{"compound": "SnTe3(111)", "space_group": "P4/mmm, #123", "method": "r²SCAN+rVV10", "γ_surf [J m-2]": 0.35}
{"compound": "Al6IrCo(10-11)", "space_group": "P-6m2, #187", "system": "no spin", "method": "r2SCAN meta-GGA", "γ_surf [J m-2]": 1.48}